Calculated properties

We ran r2SCAN on tetragonal CeMg₂Si₂ in P4/mmm and found that its log-log slope of magnetic moment versus volume is 1.11 and its K is 67.1 GPa.